DFT results

[r2SCAN+rVV10] BiThTe [P4/nmm]: unscreened plasma frequency = 4.32 eV, root-mean-square Fermi velocity = 7.12 ×10⁵ m/s, λ × ρ_0 = 21.0 ×10⁻¹⁶ Ω m², minimum plasma frequency = 1.28 eV, largest principal value of ω_p = 5.22 eV, figure of merit ρλ along the optimal transport axis = 15.0 ×10⁻¹⁶ Ω m²